Q: What does r2SCAN-D4//ωB97X-D3(BJ) give for the gas-phase ligand exchange Pt(acac)2 + AlCl3 → Pt(acac)Cl + Al(acac)Cl2 (acac: acetylacetonate) (remark: not checked against measurements)?
A: The enthalpy of reaction at 298 K is -6.5 kJ mol⁻¹.

Task: estimate the rev-vdW-DF2 result for atomic oxygen adsorbed as a layer on Cu(111) (simulation cell of 0.9 nm² in the surface plane) (remark: the surface itself rearranges; at best metastable in rev-vdW-DF2; lies above a mixture of thinner and denser layers in rev-vdW-DF2; may be far too high, as forms that rebuild the surface were set aside).
Answer: mean reaction energy per adsorbate for forming the adlayer from O2(g), at 11.1 nm⁻² -1.13 eV

Task: estimate the r2SCAN result for antipolar orthorhombic (Pbca) HfO2 with Ce on 12.5% of the cation sites, with the dopants filling adjacent cation planes in turn, normal to the polar phase's b axis (stress-free, Hf28Ce4O64 cell).
Answer: shortest pseudocubic lattice parameter 5.073 angstrom, intermediate edge length of the pseudocubic cell 5.118 angstrom and largest of the three pseudocubic cell lengths 5.264 angstrom

Q: What does RPBE give for S substitution for Si at the (114)[1-10] symmetric tilt GB in C11b-type MoSi2 (one impurity atom per 0.81 nm²) (remark: not checked against measurements; the fracture surfaces are metastable)?
A: The Rice-Wang change in cleavage work per impurity atom (negative when embrittling), impurity left in place on cleavage is -1.40 eV.

Q: What does HSEsol give for Cu on In's site in bixbyite In2O3 (Ia-3) (in its lowest form at each charge) (remark: the spin is unsure; the supercell may bias an open shell's anisotropy; not checked against measurements)?
A: The lowest of the three principal elastic dipole components, charge +1, Fermi level pinned to the VBM (positive = lattice dilation) is -9.7 eV, the second-largest principal value of the elastic dipole tensor Pij at q = +1 with the Fermi level at the valence band edge (positive sign for expansion) is -8.2 eV and the maximum eigenvalue of the elastic dipole tensor Pij for q = +1 and EF = E_VBM (positive = expansive) is -5.5 eV.

Task: estimate the ωB97M-V//ωB97X-D3(BJ) result for the gas-phase dissociation As(OMe)3 → As(OMe)2 + OCH3 (remark: not checked against measurements).
Answer: bond cleavage energy at 0 K 3.26 eV

Task: estimate the r2SCAN result for an H atom (neighbours In at 1.88 Å (which has 5 O), Ga at 1.95 Å (4 O); nearest O at 2.49 and 2.55 Å) at interstitial H (charge -1; as H on metal; nearest metals In at 1.9 Å, Ga at 2.0 Å, Zn at 2.6 Å, Ga at 3.1 Å and Zn at 3.4 Å) in amorphous InGaZnO4 (remark: such values missed their lab check, which had only other elements; a learned potential made the glass; usually not the lowest form at this charge).
Answer: quadrupolar coupling C_Q(²H) 0.034 MHz and electric-field-gradient (EFG) asymmetry η 0.74

Q: What does r2SCAN-D4//ωB97X-D3(BJ) give for gaseous Se(OEt) (name: ethoxoselenium) (remark: not checked against measurements)?
A: The vertical ionization energy is 8.63 eV, the adiabatic ionisation energy is 8.44 eV, the VEA is 1.49 eV, the adiabatic electron affinity is 1.76 eV and the anion vertical detachment energy is 1.86 eV.

Q: What does scalar-relativistic Hartree-Fock give for a free pair of neutral palladium and thallium atoms (most stable electronic state found within the spin-unrestricted approach) (remark: unlike r2SCAN's)?
A: The number of spin-up minus spin-down electrons with the atoms 0.5 Å apart is 3 and the number of spin-up minus spin-down electrons with the atoms 1.3 Å apart is 3.

Task: estimate the PBEsol result for a-Ir20Si80 (generated by melt quenching) (remark: not fully relaxed; a learned potential made the glass).
Answer: mass per unit volume 6.25 g/cm³

Task: estimate the TASK result for a near-interface N dangling bond back-bonded to two Al and one Ga for SiO2 on polar Al0.25Ga0.75N faces (1.0 Å from the SiO2/N-face Al0.25Ga0.75N(000-1) interface (interface 2), on the Al0.25Ga0.75N side) (remark: one site in one model; shallow levels aren't counted).
Answer: equilibrium trap charge state with the Fermi level at Ev of Al0.25Ga0.75N 0.00 e and q(EF = E_CBM), Al0.25Ga0.75N -1 e

Q: What does scalar-relativistic PBE0 give for a free pair of neutral gallium and bismuth atoms (vs. Ecm, classical scattering on the repulsive part of V(r), lowest state found) (remark: not checked against measurements)?
A: The momentum-transfer cross section at 100 eV is 4.85 Å², the momentum-transfer cross section at 300 eV is 3.17 Å², the momentum-transfer cross section at 1000 eV is 1.82 Å² and the momentum-transfer cross section at 3000 eV is 1.00 Å².